trigonal Ru2Co3 [No. 156]
functional: DFT (LDA)
density of states within about 0.4 eV of the Fermi energy: 1.190 states/eV per atom
spin polarisation in the vicinity of the Fermi level: -14.75 %
maximum local spin moment: 1.633 μB

orthorhombic MgHfTiAg [No. 35]
functional: MACE-MPA-0 (machine-learned potential)
bulk modulus B0: 82 GPa

orthorhombic SnO(010) [No. 19], thickness t = 5.4 Å
functional: DFT-PBEsol
theoretical electronic band gap: 1.83 eV
measured: bulk SnO (P4/nmm): band gap 0.7 eV

monoclinic Ag2AlGaSe4 [No. 7]
functional: DFT-PBEsol
formation enthalpy: -0.49 eV/atom

hexagonal Ti6Ga2P [No. 189], aluminum at the gallium position (Al_Ga), 1 out of 6
functional: r2SCAN+SOC
substitutional energy: 0.54 eV

tetragonal Mg4AlSn [No. 123], mercury at the aluminum position (Hg_Al), 1 out of 4
functional: hybrid DFT (HSE06)
density of states within about 0.4 eV of the Fermi energy: 0.269 states/eV per atom

Co2PtNi4 [Imm2]
functional: MACE-MPA-0 (machine-learned potential)
polycrystalline shear modulus in the Voigt-Reuss-Hill approximation: 100.1 GPa
Young's modulus E in the Hill approximation: 260.0 GPa
ν_VRH: 0.299
aggregate compressional wave velocity VP: 5.626 km s⁻¹
S-wave velocity of the polycrystalline material: 3.010 km s⁻¹
ΘD (elastic): 440.1 K

rhombohedral TiNb3C2N2 [No. 160], selenium at the carbon position (Se_C) (next to 3 Nb and 3 Ti), 1 out of 8
functional: DFT (LDA)
remark: doubtful: it includes the strain energy of another functional's geometry
substitutional energy: 2.47 eV

CdAs4 [P21/c], Se substituting for As (4-fold site), 1 in 24
functional: DFT-PBEsol
density of states within about 0.4 eV of the Fermi energy: 0.186 states/eV per atom

NiAs-type SnCu, aluminum at the tin position (Al_Sn), 1 out of 16
functional: r2SCAN+SOC
substitutional energy: -0.05 eV

rhombohedral RhTe6Cl3 [No. 167], neutral tellurium interstitial (Te_i), 40 atoms per supercell
functional: optB86b-vdW
theoretical maximum bandgap in the neighbourhood of the Fermi energy: 0.927 eV
theoretical occupied-unoccupied gap: 0.927 eV

tetragonal Rb4Mg4Bi3As [No. 107]
functional: hybrid DFT (HSE06)
mixing energy relative to RbMgAs and RbMgBi in the P4/nmm structure: 13.25 meV per atom

rhombohedral SrCrF6(11-20) [No. 166], thickness t = 10.7 Å
functional: DFT (r2SCAN)
conduction band minimum below the vacuum level: 7.86 eV

Ba2Mg4Sn3Sb [P-4m2], neutral Sb-on-Mg antisite (site 1 of 3), 40-atom cell
functional: hybrid DFT (HSE06)
remark: doubtful
density of states within about 0.4 eV of the Fermi energy: 0.155 states/eV per atom

monoclinic ZrAg4 [No. 12]
functional: SevenNet-l3i5 (machine-learned potential)
polycrystalline shear modulus in the Voigt-Reuss-Hill approximation: 24.53 GPa
Young's modulus E in the Hill approximation: 67.47 GPa
ν_VRH: 0.375
aggregate compressional wave velocity VP: 3.641 km s⁻¹
S-wave velocity of the polycrystalline material: 1.628 km s⁻¹
ΘD (elastic): 205.8 K

monoclinic NbMo5 [No. 12]
functional: hybrid DFT (HSE06)
density of states within about 0.4 eV of the Fermi energy: 0.446 states/eV per atom